[DFT-r2SCAN] ScGaO3 in R3c: bulk modulus = 194 GPa